First-principles data

## LiMgHBr2 (space group P2/m)
PBEsol results
avg. NN distance at the Li site (8 neighbors): 3.141 Å

## PtLi3Sn4 (space group P2/m)
PBEsol results
avg. NN distance at the Li site (8 neighbors): 2.818 Å